When Cu5Rh6Sb [Cmmm, No. 65] is calculated with r²SCAN, the electric field gradient (EFG) Vzz at antimony nuclei is -2.79 ×10²¹ V/m², the η of the EFG at Sb is 0.52, the magnitude of the Sb quadrupole coupling constant is 36.6 MHz and the highest-frequency Sb NQR line is 10.5 MHz.
We ran r²SCAN on Mn6TiGe6 [P6/mmm, No. 191] and found that its nearest-neighbour Mn–Ge distance is 2.50 Å and its nearest-neighbour Ti–Ge distance is 2.67 Å.